Ag2ZnGeSeTe3 [Cm] by r²SCAN+SOC => volume 29.1 Å³ per atom
Ti2S [#194], in the Ti2Se lattice by r²SCAN => density of states within about 0.2 eV of the Fermi level 0.772 states/eV per atom
MoTaTi2C4 [#10] by r²SCAN => formation energy -0.76 eV per atom
ZnBe3SeTe3 [#160] by DD-RSH-CAM => calculated band gap 2.71 eV
SrZrP2O8 [P-3] by HISS+SOC (remark: without LO-TO splitting) => highest zone-center phonon frequency 1268 cm⁻¹
Pd2YbSi2 [#139] by GGA-PBEsol => volume 16.8 Å³ per atom
NaIrTe2 [P63/mmc], -0.75% biaxial strain in the (0001) plane by PBE0 => volume 25.7 Å³ per atom
Cd2YLa [#225] by PET-OMat-S (machine-learned potential) => volume 28.7 Å³ per atom
SnGdS [#129] by MS-PBEl (remark: doubtful: it includes the strain energy of another functional's geometry) => formation energy -1.07 eV per atom
AlGa3Sb4 [#215] by GGA-PBEsol => lowest optical phonon at the zone centre (negative if imaginary) 48.62 cm⁻¹, mean lattice thermal conductivity at 300 K 32.22 W/(m K), mean lattice thermal conductivity at 300 K with a single isotope of each element 33.00 W/(m K)
Zn5CdS6 [#160] by r²SCAN => lattice constant a 3.856 Å, lattice constant c 57.20 Å, density 4.272 g/cm³, mean distance to the nearest neighbour 2.345 Å
K2SnCd2Te4 [C2/m] by GGA-PBEsol => volume 33.8 Å³ per atom
SnPbBi2O6 [#148] by TM (remark: doubtful: it includes the strain energy of another functional's geometry) => formation energy -1.40 eV per atom
BiAgSrBa [#216] by HSE => calculated smallest direct gap 0.647 eV
Nb3Hf2N4 [#164] by HSE (remark: doubtful: it includes the strain energy of another functional's geometry) => formation energy -1.33 eV per atom
Ge2SSe [#122] by GGA-PBEsol => volume 24.2 Å³ per atom
MoS3 [#74], +2% isotropic strain within the (001) plane by r²SCAN => density of states within about 0.2 eV of the Fermi level 0.631 states/eV per atom, energy relative to the unstrained cell 8.789 meV/atom, mean in-plane stress, positive in tension 3.735 GPa
TmLa2O4I [P4/mmm] by SevenNet-l3i5 (machine-learned potential) (remark: without LO-TO splitting) => highest zone-center phonon frequency 530 cm⁻¹
NbHfCS [#187] by vdW-DF2 => volume 15.4 Å³ per atom
Al2ScYN4 [#12] by r²SCAN => calculated band gap 1.24 eV
ScCdSbTe [#160] by SCAN (remark: doubtful: it includes the strain energy of another functional's geometry) => formation energy -0.53 eV per atom
TiSiO4 [#65], +3% shear deformation between [010] and [001] by r²SCAN => energy relative to the unstrained cell 3.277 meV/atom, shear stress 3.835 GPa
Ag4Ti3 [#139] by r²SCAN => formation energy 0.00 eV per atom
GaCuHf4 [#97], in the Ta4CuGa lattice by HSE => lowest optical phonon at the zone centre (negative if imaginary) 78.60 cm⁻¹